Simulation summary

DFT (PBE) gives a rhombohedral CoCu(112̄0) slab [R3̄m] (3.7 Å thick film) a work function of 4.4 eV.

DFT (PBEsol) gives neutral As_Sb (site 3 of 3) in triclinic ordered AlAs₀.₅Sb₀.₅ [P1] (24-atom host supercell) a mean outward shift of the defect site's first shell of neighbours of -0.123 Å and a largest shift of a host atom of 0.127 Å.

r2SCAN meta-GGA gives an α-Bi₂Pd(001) slab [C2/m] (22.4 Å thick film) a work function of 4.2 eV.

DFT-LDA gives neutral V_Cl (1-fold site) in triclinic HfCl₄ [P1̄] (30-atom host supercell) a net spin moment of the cell of 1 μB and a largest spin moment on one atom of 0.394 μB.

PET-OMat-S (machine-learned potential) predicts that a cubic Cu(001) slab [Fm3̄m] (10.9 Å thick film) has a surface energy of 1.6 J/m². In experiments on Cu (Fm-3m), the mean surface energy is 1.78 J/m².

DFT (PBEsol) predicts that an orthorhombic perovskite NaSbO₃(100) slab (11.0 Å thick film) has a surface energy of 1.2 J/m².

DFT (PBEsol) predicts that Nb_Ta in orthorhombic CrTaO₄ [Cmmm] (1 out of 4) has a density of states within about 0.4 eV of the Fermi level of 0.161 states/eV per atom, a spin polarisation near the Fermi level of 79.49 %, a net spin moment of the cell of 12 μB and a largest spin moment on one atom of 2.731 μB.

HSE06@PBE gives hexagonal InAlS₃ [P6₃/mmc] a computed widest gap near the Fermi level of 2.179 eV and a computed gap between filled and empty levels of 2.179 eV.

DFT (PBE) predicts that Fe_Cu (12-fold site) in cuprostibite (Cu₂Sb) (1 out of 16) has a substitution energy of 0.3 eV.

r2SCAN meta-GGA predicts that neutral Liᵢ in cubic SrF₂ (F-rich limit, 24-atom supercell) has a formation energy of 2.8 eV.

DFT (PBE) predicts that a sheet of NbWTe₄ (remark: doubtful: it includes the strain energy of another functional's geometry) has a formation energy of -0.2 eV per atom.

HSE06+D3(BJ) predicts that the (100) surface of ThGeO4 [I41/amd] (10.9 Å film) has an electron affinity of 2.7 eV.

PBEsol+D3(BJ) predicts that a sheet of monoclinic ordered As₂S₁.₅Se₁.₅ [Cm] (2L) (remark: doubtful) has an ionization energy of 5.3 eV.

DFT-LDA predicts that neutral V_C (next to 3 Si and 1 Ti) in hexagonal TiSiC₂ [P6₃mc] (32-atom host supercell) (remark: doubtful: the moment doesn't fit the electron count, so bands are partly filled on this k-mesh) has a net spin moment of the cell of 0.625 μB and a largest spin moment on one atom of 0.148 μB.

MACE-MPA-0 (machine-learned potential) predicts that the (010) surface of Ti2N2O [Cmc21] (6.1 Å film) has a surface energy of 1.2 J/m².

DFT (PBEsol) predicts that N_O (5-fold site) in monoclinic Sr₂HfRuO₆ [C2/m] (doped with 16.7% nitrogen) has a density of states within about 0.4 eV of the Fermi level of 0.420 states/eV per atom, a spin polarisation near the Fermi level of 11.09 %, a net spin moment of the cell of 1.407 μB and a largest spin moment on one atom of 0.777 μB.